Calculated properties

gaseous AlBr3(NCMe)⁻, doublet, anion of: (acetonitrile)tribromoaluminium by ωB97X-D3(BJ) -> ZPE 1.339 eV
gaseous Hdmap, name: 1-dimethylamino-2-propanol by ωB97X-D3(BJ) -> ZPE 4.999 eV
gaseous SnMe2(CF3), name: dimethyl(trifluoromethyl)tin by ωB97X-D3(BJ) -> ZPE 2.326 eV
gaseous Al(O)Me⁺, doublet, cation of: methyloxoaluminium by ωB97X-D3(BJ) -> ZPE 1.026 eV, ω_min (harmonic) 146 cm⁻¹, highest harmonic frequency 3161 cm⁻¹
gaseous Sn(tBu)(NMe2), name: (tert-butyl)(dimethylamido)tin by ωB97X-D3(BJ) -> ZPE 5.533 eV
gaseous Co(NH2)2, name: diamidocobalt by ωB97X-D3(BJ) -> ZPE 1.351 eV, ω_min (harmonic) 137 cm⁻¹, highest harmonic frequency 3663 cm⁻¹
gaseous Mo(EtCp)(NO), name: (ethylcyclopentadienyl)(nitrosyl)molybdenum by ωB97X-D3(BJ) (remark: a ground state's spin is unsure) -> ZPE 4.059 eV
gaseous Ag(MeCp)⁻, doublet, anion of: (methylcyclopentadienyl)silver by ωB97X-D3(BJ) -> ZPE 2.957 eV
gaseous BEt2, name: diethylboron by ωB97X-D3(BJ) -> ZPE 3.599 eV
gaseous Co(CO)(NO)(OH2), name: aqua(carbonyl)(nitrosyl)cobalt by ωB97X-D3(BJ) -> ZPE 1.077 eV, ω_min (harmonic) 56 cm⁻¹, highest harmonic frequency 3942 cm⁻¹
gaseous Ir(thd)(CO)⁻, doublet, anion of: carbonyl(2,2,6,6-tetramethyl-3,5-heptanedionato)iridium by ωB97X-D3(BJ) -> ZPE 7.919 eV
gaseous Al(NCO)2⁻, singlet, anion of: bis(isocyanato)aluminium by ωB97X-D3(BJ) -> ZPE 0.709 eV, ω_min (harmonic) 37 cm⁻¹, highest harmonic frequency 2327 cm⁻¹